Computed values

GGA-PBE run on ilmenite-type zinc metasilicate [R-3], neutral Zn on the Si site, 40-atom cell finished: net spin moment of the cell = 2 μB, largest spin moment on one atom = 0.214 μB